Simulation summary

Compound  System  Method  Remark  Result
gas-phase ligand-exchange reaction SnCl$_{4}$ + Al(C$_{2}$H$_{5}$)$_{3}$ → Sn(C$_{2}$H$_{5}$)Cl$_{3}$ + Al(C$_{2}$H$_{5}$)$_{2}$Cl  -  PW6B95-D3(BJ)//ωB97X-D3(BJ)  not checked against measurements  activation enthalpy at 298 K relative to the separated reactants on the singlet surface -18.3 kJ mol⁻¹
the gas-phase reaction WF6 + Si(OOH)(OSiH3)3 → W(OOSi(OSiH3)3)F5 + HF  second reactant: a molecular model of a hydroperoxide; surface modeled: silica  r²SCAN-D4//ωB97X-D3(BJ)  not checked against measurements  activation enthalpy at 298 K relative to the separated reactants on the singlet surface 56.5 kJ mol⁻¹
gas-phase reaction Zr(N(CH3)2)4 → Zr(CH3NCH2)(N(CH3)2)2 + HN(CH3)2  -  optB88-vdW//PBE0-D3(BJ)  the same calculation in ωB97M-V missed its lab check on main-group barriers; the saddle lies below the separated products  enthalpy of activation at 298 K for a single step 138.3 kJ mol⁻¹
the gas-phase reaction SiMe3Cl + H2O → SiMe2Cl(OH) + CH4  -  ωB97M-V//PBE0-D3(BJ)  not checked against measurements; the barrier from the reactants' complex may be much higher  one-step activation enthalpy at 298 K relative to the separated reactants 181.5 kJ mol⁻¹; ΔG‡ (298 K, 1 bar), one step, relative to separated reactants 225 kJ mol⁻¹; ΔG‡ (500 K, 1 bar), one step, relative to separated reactants 256 kJ mol⁻¹; ΔG‡ (700 K, 1 bar), one step, relative to separated reactants 286 kJ mol⁻¹
MoOF$_{4}$ + HCl → MoOClF$_{3}$ + HF (gas-phase protonolysis)  -  PW6B95-D3(BJ)//ωB97X-D3(BJ)  the same calculation in ωB97M-V missed its lab check on activation energies; part of the path wasn't followed, so the barrier may be higher  activation enthalpy at 298 K relative to the separated reactants on the singlet surface 47.1 kJ mol⁻¹
the gas-phase reaction Al(N(CH3)2)2(Me-amd) → AlH(N(CH3)2)(Me-amd) + CH3NCH2  Me-amd: N,N'-dimethylacetamidinate  ωB97M(2)//PBE0-D3(BJ)  the same calculation in ωB97M-V missed its lab check on main-group barriers  enthalpy of activation at 298 K for a single step 214.2 kJ mol⁻¹
gas-phase reaction ZnHF → Zn + HF  -  ωB97M-V//PBE0-D3(BJ)  not checked against measurements  ΔH‡ (298 K), one step 281.7 kJ mol⁻¹; one-step free-energy barrier, ΔG‡, at T = 298 K and p = 1 bar 276 kJ mol⁻¹; one-step free-energy barrier, ΔG‡, at T = 500 K and p = 1 bar 273 kJ mol⁻¹; one-step free-energy barrier, ΔG‡, at T = 700 K and p = 1 bar 270 kJ mol⁻¹
reaction of Zn(CH$_{3}$)$_{2}$ with SiH$_{4}$ to form Zn(SiH$_{3}$)(CH$_{3}$) and CH$_{4}$ in the gas phase  -  PBE0-D3(BJ)//ωB97X-D3(BJ)  not checked against measurements  activation enthalpy at 298 K relative to the separated reactants on the singlet surface 158.3 kJ mol⁻¹
gas-phase reaction TiCp(OMe)3 + HF → TiCpF(OMe)2 + MeOH  -  PBE0-D3(BJ)  not checked against measurements; the reactants first form a complex; the barrier from the reactants' complex may be much higher  one-step activation enthalpy at 298 K relative to the separated reactants -14.3 kJ mol⁻¹; entropy of activation at 298 K and 1 bar (elementary step, from separated reactants) -166 J/(mol K)
the gas-phase silylation Ta(CH3)3Cl2 + Si2H6 → Ta(SiH3)(CH3)3Cl + SiH3Cl  -  ωB97M-V//ωB97X-D3(BJ)  not checked against measurements  activation enthalpy at 298 K relative to the separated reactants on the singlet surface 171.1 kJ mol⁻¹
gas-phase reaction Al(CH2CHCH2)(C2H5)2 → AlH(CH2CHCH2)(C2H5) + C2H4  -  ωB97M-V//PBE0-D3(BJ)  this method missed its lab check on main-group barriers; a bond opens before this saddle, over an unknown barrier  enthalpy of activation at 298 K for a single step 135.5 kJ mol⁻¹
the gas-phase silylation GaF3 + SiH4 → Ga(SiH3)F2 + HF  -  ωB97M-V//ωB97X-D3(BJ)  not checked against measurements  activation enthalpy at 298 K relative to the separated reactants on the singlet surface 113.8 kJ mol⁻¹
the gas-phase reaction CoBr2 + SiH4 → CoHBr + SiH3Br  -  CCSD(T)//PBE0-D3(BJ)  not checked against measurements; the saddle lies below the separated products; oxidative addition wasn't searched  one-step activation enthalpy at 298 K relative to the separated reactants 77.1 kJ mol⁻¹
gas-phase reaction SiBr2(CH3)2 → SiBr(CH2)(CH3) + HBr  -  RPBE//PBE0-D3(BJ)  the same calculation in ωB97M-V missed its lab check on main-group barriers; the saddle lies below the separated products  enthalpy of activation at 298 K for a single step 268.7 kJ mol⁻¹
gas-phase reaction Y(OtBu)3 → Y(OH)(OtBu)2 + Me2C=CH2  -  ωB97M-V//PBE0-D3(BJ)  not checked against measurements  ΔH‡ (298 K), one step 274.8 kJ mol⁻¹; one-step free-energy barrier, ΔG‡, at T = 298 K and p = 1 bar 276 kJ mol⁻¹; one-step free-energy barrier, ΔG‡, at T = 500 K and p = 1 bar 277 kJ mol⁻¹; one-step free-energy barrier, ΔG‡, at T = 700 K and p = 1 bar 279 kJ mol⁻¹
the gas-phase reaction TiBr4 + H2O → TiBr3(OH) + HBr  -  r²SCAN-D4//PBE0-D3(BJ)  not checked against measurements; the barrier from the reactants' complex may be much higher  one-step activation enthalpy at 298 K relative to the separated reactants 33.8 kJ mol⁻¹